Simulation summary

Rh(111) (clean surface), surface Rh atom (bonded to 9 Rh, and to 2 C of the adsorbate; 0.2 Å above the adsorbate-free surface's top heavy atom; one of 2 alike) beside reacted dicobalt hexacarbonyl tert-butylacetylene (split into C10H10Co2O4 (on Rh) and 2 × CO (on Rh)), θ = 1.01 nm⁻² | r2SCAN ΔSCF on r2SCAN+rVV10 geometries (remark: its lab check passed, but had no case like this; other products may be lower) | binding energy of the Rh 3d5/2 photoemission line (zero at the Fermi level, calibrated using one measured line): 307.00 eV | ΔBE(Rh 3d5/2) vs. the substrate peak: -0.22 eV | initial-state Rh 3d5/2 chemical shift referenced to the substrate signal: -0.45 eV | relaxation contribution to the Rh 3d5/2 chemical shift with respect to the substrate peak: 0.23 eV